Calculated properties

When gaseous GaBr3(C2H4) (name: tribromo(ethylene)gallium) is calculated with binary-encounter-Bethe (BEB) theory on G0W0 levels//ωB97X-D3(BJ) (remark: not checked against measurements), the total EI cross section (12 eV) is 1.07 Å², the total EI cross section (15 eV) is 4.32 Å², the total EI cross section (20 eV) is 9.38 Å², the total EI cross section (30 eV) is 15.7 Å², the total EI cross section (50 eV) is 20.2 Å² and the total EI cross section (70 eV) is 20.7 Å².

When Ag on Zn's site next to Ga on Zn's site in wurtzite ZnO in P63mc (in its lowest form at each charge) is calculated with r²SCAN (remark: not checked against measurements), the algebraically smallest eigenvalue of Pij, the elastic dipole tensor, in the 0 charge state (positive if the crystal expands) is 6.2 eV, the middle principal value of the elastic dipole tensor Pij at q = 0 (positive = expands the crystal) is 6.4 eV and the maximum eigenvalue of the elastic dipole tensor Pij for q = 0 (positive = expansive) is 7.1 eV.

We ran HSE06 on chlorine interstitial (Cl_i) in a-In-Ga-Zn-O with In:Ga:Zn = 3:2:1 (site-averaged) (remark: a learned potential made the glass; not checked against measurements; a lower hop is often missed; one hop doesn't show how mobile it is) and found that its lowest Cl hopping barrier, q = -1 is 1.32 eV.

When NiCl2* + H* → NiCl* + HCl* at the Si-terminated (111) facet of NiSi2 with 7.8 H per nm² already preadsorbed (1.15 nm² of surface per periodic cell) is calculated with harmonic transition-state theory on r2SCAN+rVV10//rev-vdW-DF2 (remark: the same calculation in rev-vdW-DF2 missed its lab check on clean surfaces' barriers; the layer rearranges into a higher form than its reference, and a lower one may exist; it may split as it lands), the log10(kf/s⁻¹) at 200 °C, per site at unit coverages is 2.9, the log10(kf/s⁻¹) at 300 °C, per site at unit coverages is 4.7 and the log10(kf/s⁻¹) at 400 °C, per site at unit coverages is 6.0.

When Sn on Hf's site next to W on Hf's site in monoclinic HfO2 in P21/c (charge 0, spin 1, about C1 symmetry, nucleus: Hf with 7 O at 2.05 to 2.24 Å, 3.56 Å from the atom with the most spin, mean of 2 alike) is calculated with r2SCAN on HSE06 geometries (remark: hardly checked against measurements for such a metal; the isotropic part lacks core polarization), the ¹⁷⁷Hf Fermi contact hyperfine interaction is 4.76 MHz and the ¹⁷⁷Hf anisotropic hyperfine parameter b (A∥ = a + 2b) is 0.21 MHz.

When the reaction NH2* + MeOH → OMe* + NH3 (surface group's replacement) on GaN(10-10) terminated by Ga–NH2 and N–H groups (one per surface Ga and N, respectively) (calculated in a cell of 0.99 square nanometers) is calculated with HSE06-D3(BJ)//r2SCAN+rVV10, the lowest unoccupied eigenvalue of the final-state slab (E_vac = 0, any gas-phase product removed) is -2.19 eV.

We ran r2SCAN on HSE06 geometries on magnesium substituting for boron neighboring hydrogen in an interstitial position in boron nitride in F-43m (charge -1, spin 1/2, about C3v symmetry, nucleus: N with 3 B at 1.50 to 1.51 Å and 1 Mg at 1.85 Å, 2.0 Å from the atom with the most spin, mean of 3 alike) (remark: this charge is never the stable one) and found that its ¹⁴N NQCC is -3.38 MHz and its Voronoi atomic spin population ρ is 0.049 electrons.

We ran r2SCAN molecular dynamics on the recoil ejection of O from the surface of initially clean Cu(111) with 9.1 O atoms added per nm² (O sitting 1.45 Å below the top atom, 4-fold coordinated to substrate Cu, one run after a 7.426 eV kick straight out along the normal, lateral cell area 0.66 nm², 0 K) and found that its height gained by the oxygen atom after 5.8 fs is 0.54 Å, its height gained by the oxygen atom after 12.15 fs is 1.07 Å, its height gained by the oxygen atom after 18.14 fs is 1.51 Å, its height gained by the oxygen atom after 26.28 fs is 2.05 Å, its height gained by the oxygen atom after 35.59 fs is 2.57 Å and its height gained by the oxygen atom after 46.14 fs is 3.07 Å.

We ran r2SCAN+rVV10 on rev-vdW-DF2 geometries on an ordered monolayer of the carboxylic acid C19H38O2 (R-COOH → RCOO* + ½ H2, R = octadecyl) on bare TiN(100) (3.2 molecules per nm², 2 per cell) (remark: not checked against measurements) and found that its ΔE_rxn per molecule (vs uncoated surface + gas, negative if favourable) is -3.87 eV and its substrate workfunction (WF) before SAM deposition is 2.79 eV.

When the band of the bend of SiH bonded to three Si (2 modes per cell) beside the reacting site before the step H2O(g) → OH* + H* (at the two atoms of one dimer (bare Si and bare Ge)) on otherwise H-passivated Si(001)-(2×1) surface (cell covering 2.4 square nanometres) is calculated with r2SCAN+rVV10, the ω_harm (intensity-weighted mean) is 621 1/cm and the ν̃_harm with H replaced by ²H is 460 1/cm.

We ran r2SCAN with half a core hole on an O atom (neighbours Zn at 1.94 Å (which has 5 O), Zn at 1.94 Å (4 O), In at 2.15 Å (6 O), In at 2.28 Å (5 O)) in amorphous In-Ga-Zn-O (In:Ga:Zn = 2:1:3) (quenched, defect-free, sample ID 4, 1 eV broadening applied, energy calibrant: measured ZnO peak) (remark: such values missed their lab check; a learned potential made the glass) and found that its oxygen K-edge XAS onset (0.25 Mb cross-section threshold) is 531.67 eV, its spectral centroid Ec of the oxygen K-edge absorption in the range 528 to 548 eV is 538.82 eV, its E_peak (O K-edge XAS, peak 1 of 2) is 533.1 eV and its hν at the 2nd of 2 O K-edge absorption maxima is 537.4 eV.

When Os3(CO)10ClH(s) (P-1 phase, molecular solid, 2 formula units in each primitive cell) is calculated with rev-vdW-DF2 (remark: this method missed its lab check on differences between like compounds), the change in zero-point vibrational energy (ZPVE) upon sublimation is -3.5 kJ mol⁻¹.

We ran RPBE//r2SCAN+rVV10 on the reaction O(surface) + F2(g) → 2 F(surface) + 1/2 O2(g) on reconstructed fluorinated h-La2O3(0001) with F, after substitution of 2.5 O nm⁻² by 2 F apiece (simulation cell with a 1.20 nm² cross-section parallel to the surface) (remark: not checked against measurements; a rebuilt layer, which a real surface needn't reach) and found that its mean energy of reaction for building up this coverage from zero is -4.64 eV.

When the reaction Ca-O + HF → Ca-F + H-O of one molecule with one Ca-O bond in amorphous CaMgSi2O6 (at one 2.31 Å bond picked for a low transition state, with the attacked Ca bonded to 6 O, and the leaving O to 1 Si and 2 Ca at angles of 108° and 132° to the bond, before the molecule comes) is calculated with r2SCAN+rVV10 (remark: a learned potential made the glass), the QTAIM charge of the attacked Ca center is 1.66 e and the leaving O Bader charge is -1.56 e.

We ran r2SCAN+rVV10//rev-vdW-DF2 on the elementary step Si2H6* → SiH3SiH2* + H* on CoSi(100) (Co/Si termination) precovered with 1.9 cyclopentadienyl (Cp) per nm² (1.56 nm² of surface per periodic cell) (remark: the same calculation in rev-vdW-DF2 missed its lab check on clean surfaces' barriers; the slab's lower magnetic state isn't used) and found that its activation energy of the reverse reaction from the separately adsorbed products is 0.74 eV and its transition-state energy relative to the gas-phase reactant is -2.52 eV.

When palladium in an interstitial position in zinc-blende ZnSe in F-43m is calculated with r²SCAN (remark: the spin is unsure; a lower state may be missing), the number of unpaired electrons in the +2 charge state is 0.0, the number of unpaired electrons in the +1 charge state is 1, the number of unpaired electrons in the 0 charge state is 0.0 and the local magnetic moment on the Pd atom in charge state +1, within its PAW sphere is 0.50 μB.